Computed values

transition-state theory on rev-vdW-DF2//r²SCAN+rVV10 gives the reaction O-H* + Hf(OiPr)4 → O-Hf(OiPr)3* + iPrOH (Hf(OiPr)4 = tetraisopropoxohafnium) at a full inhibitor layer of bis(dimethylamino)dimethylsilane (bound by SiMe2(NMe2)2 + H* → SiC4H12N* + C2H7N; 2.1 per nm²), less one molecule per cell, on OH-terminated amorphous SiO2 (4.1 OH nm⁻²) (at a gas pressure of 10 Pa, in a 1.45 nm² simulation cell) (remark: not checked against measurements; an unconfirmed saddle; crowded by its periodic images; one patch of a glass that a learned potential made; the reference layer relaxed to a lower form; the slab has a lower form; with estimated vibrations) an Arrhenius activation energy for reaction from the adsorbed state (250 °C) of 0.25 eV and a log10 of the rate constant from the adsorbed state in s⁻¹ at 250 °C of 9.1. transition-state theory on optB88-vdW//r²SCAN+rVV10 gives the reaction BuSH → SBu* + H* (by S-H scission, on the surface's metal atoms; BuSH = butanethiol) on Ru(0001) with O adatoms occupying 25% of the hcp hollow sites in a (2×2) array (at a gas pressure of 10 Pa, in a 1.01 nm² simulation cell) (remark: r2SCAN+rVV10 missed its lab check on sticking probabilities; with estimated vibrations) an Arrhenius activation energy for reaction from the adsorbed state (250 °C) of 0.50 eV, a log10 of the rate constant from the adsorbed state in s⁻¹ at 250 °C of 8.3, a decadic logarithm of the reverse reaction rate constant, k in s⁻¹, at 250 °C of 3.8 and a log10 of the reactive sticking coefficient at 250 °C of 0.0. transition-state theory on rev-vdW-DF2//r²SCAN+rVV10 predicts that the reaction Mo(CO)6 → Mo(CO)5* + CO at a full inhibitor layer of butanal (bound by butanal → C4H8O*; 0.9 per nm²) on a-Si3N4 with an areal density of 4.3 per nm² for NH2 and 4.3 per nm² for NH (at a gas pressure of 10 Pa, in a 1.16 nm² simulation cell) (remark: not checked against measurements; its edge-sharing tetrahedra may be unusually reactive; one patch of a glass that a learned potential made; the slab has a lower form; with estimated vibrations) has an Arrhenius activation energy for reaction from the adsorbed state (250 °C) of 1.11 eV, a log10 of the rate constant from the adsorbed state in s⁻¹ at 250 °C of 1.5, a decadic logarithm of the reverse reaction rate constant, k in s⁻¹, at 250 °C of 6.4 and a log10 of the reactive sticking coefficient at 250 °C of -11.6. transition-state theory on r²SCAN+rVV10 gives the reaction WCl5 → WCl4* + Cl* at a full inhibitor layer of bis(dimethylamino)dimethylsilane (bound by SiMe2(NMe2)2 → SiC4H12N* + C2H6N*; 1.3 per nm²) on clean W(110) surface (at a gas pressure of 10 Pa, in a 1.48 nm² simulation cell) (remark: not checked against measurements; from a constrained structure, not a true saddle; the adsorbed precursor is ionized, so this holds only at about one per cell; the rate leaves out the wait in a deeper state, so may be far too fast; the top may be a constrained point on the way into the layer; with estimated vibrations) an Arrhenius activation energy for reaction from the adsorbed state (400 °C) of 0.09 eV, a log₁₀ of the Arrhenius prefactor for the surface reaction starting from the adsorbed state, in s⁻¹, at 400 °C of 13.0 and a log10 of the rate constant from the adsorbed state in s⁻¹ at 400 °C of 12.3. transition-state theory on ωB97M-V//r²SCAN+rVV10 gives the reaction aniline → NHPh* + H* (by N-H scission) on bare amorphous HfO2 (1.19 nm² cell, gas at 10 Pa) (remark: r2SCAN+rVV10 missed its lab check on sticking probabilities; one patch of a glass that a learned potential made) an Arrhenius activation energy for reaction from the adsorbed state (250 °C) of 0.56 eV, a log10 of the rate constant from the adsorbed state in s⁻¹ at 250 °C of 7.6, a decadic logarithm of the reverse reaction rate constant, k in s⁻¹, at 250 °C of 8.1 and a log₁₀ of the forward reaction rate per surface site (s⁻¹) at 250 °C, back reaction ignored of 4.4. transition-state theory on HSE06-D3(BJ)//r²SCAN+rVV10 gives the reaction O-H* + Ru(EtCp)2 → O-Ru(EtCp)* + EtCpH (Ru(EtCp)2 = bis(ethylcyclopentadienyl)ruthenium) at a full inhibitor layer of ethanol (bound by EtOH + OH* → C2H5O* + H2O; 5.4 per nm²) on OH-terminated amorphous Al2O3 (7.2 OH nm⁻²) (at a gas pressure of 10 Pa, in a 1.11 nm² simulation cell) (remark: not checked against measurements; a higher saddle may lie on the way; from a constrained structure, not a true saddle; one patch of a glass that a learned potential made; the slab has a lower form; with estimated vibrations) an Arrhenius activation energy for reaction from the adsorbed state (250 °C) of 4.71 eV, a log10 of the rate constant from the adsorbed state in s⁻¹ at 250 °C of -33.5 and a log10 of the reactive sticking coefficient at 250 °C of -45.7. transition-state theory on r²SCAN+rVV10 predicts that the reaction MoO2Br2 → MoO2Br* + Br* at a full inhibitor layer of acetic acid (bound by AcOH → C2H3O* + O* + ½ H2; 3.9 per nm²) on clean Mo(110) surface (at a gas pressure of 10 Pa, in a 1.54 nm² simulation cell) (remark: not checked against measurements; an unconfirmed saddle; with estimated vibrations) has an Arrhenius activation energy for reaction from the adsorbed state (400 °C) of 0.14 eV, a log₁₀ of the Arrhenius prefactor for the surface reaction starting from the adsorbed state, in s⁻¹, at 400 °C of 13.2, a log10 of the rate constant from the adsorbed state in s⁻¹ at 400 °C of 12.2, a decadic logarithm of the reverse reaction rate constant, k in s⁻¹, at 400 °C of 11.4 and a log₁₀ of the forward reaction rate per surface site (s⁻¹) at 400 °C, back reaction ignored of 4.1. transition-state theory on ωB97M-V//r²SCAN+rVV10 gives the reaction C6H11O* + H2O → C6H12O + OH* at a full inhibitor layer of 3-hexyne (bound by hexyne + H* → C6H11*; 2.7 per nm²) on OH-terminated amorphous TiO2 (4.1 OH nm⁻²) (at a gas pressure of 10 Pa, in a 1.46 nm² simulation cell) (remark: r2SCAN+rVV10 missed its lab check on layers' densities and losses; one patch of a glass that a learned potential made) an Arrhenius activation energy for reaction from the adsorbed state (250 °C) of 0.89 eV, a log10 of the rate constant from the adsorbed state in s⁻¹ at 250 °C of 3.6, a decadic logarithm of the reverse reaction rate constant, k in s⁻¹, at 250 °C of 9.7, an Arrhenius desorption energy E_des of the gaseous product, T = 250 °C of 0.60 eV, a decadic logarithm of the rate constant for release of the gaseous product from the surface in s⁻¹ at 250 °C of 12.0 and a log10 of the reactive sticking coefficient at 250 °C of -5.6. transition-state theory on optB88-vdW//r²SCAN+rVV10 predicts that the reaction N-H* + Hf(NMe2)4 → N-Hf(NMe2)3* + HNMe2 (Hf(NMe2)4 = tetrakis(dimethylamido)hafnium) on TiN(111):NH (one NH in each N site of the next layer to grow) (at a gas pressure of 10 Pa, in a 0.93 nm² simulation cell) (remark: r2SCAN+rVV10 missed its lab check on sticking probabilities; crowded by its periodic images) has an Arrhenius activation energy for reaction from the adsorbed state (250 °C) of 0.74 eV, a log10 of the rate constant from the adsorbed state in s⁻¹ at 250 °C of 3.5 and a log10 of the reactive sticking coefficient at 250 °C of -6.9.